[optB88-vdW] karrooite (MgTi2O5) (#63) (remark: doubtful): conduction-band effective mass = 1.75 mₑ
[DFT-PBEsol] tetragonal PbZrO2Se (#123), at 7.5 GPa: lowest ω_opt(Γ) (< 0 if imaginary) = -220.7 cm^-1
[DFT-r2SCAN] GaAl3N4 (Pm): harmonic mean of the directional hole effective masses = 0.742 mₑ
[DFT (LDA)] hexagonal AlAs (#194) (remark: doubtful: it relaxed to a cell whose proportions differ from the given one's by over 8%): mean Fermi velocity ⟨v_F⟩ = 5.580 10⁵ m/s
[DFT-r2SCAN] trigonal Zr2SeTe3 (#156): DOS near E_F (about ±0.4 eV) = 0.248 states/eV per atom
[DFT-PBEsol] tetragonal WSi2: lowest ω_opt(Γ) (< 0 if imaginary) = 262.4 cm^-1
[DFT-PBEsol] rhombohedral Cr2AlNbSe6 (#146): lattice parameter a = 6.356 Å, c = 16.80 Å, crystallographic density D_x = 5.912 g/cm³, mean nearest-neighbor separation = 2.494 Å
[AM05] tetragonal Fe5B2Si (#140): DOS near E_F (about ±0.4 eV) = 0.869 states/eV per atom, spin polarization P close to the Fermi level = -40.93 %, largest atomic spin magnetic moment = 2.039 μB